First-principles data

Q: What does rev-vdW-DF2 give for H/Al3Sc(111) (Al/Sc termination, Sc precoverage 6.9 nm⁻²) (surface cell area 1.16 nm²) (remark: the program warned about an electronic state)?
A: The smallest bond length between H of the adsorbate and Sc of the surface is 2.07 Å.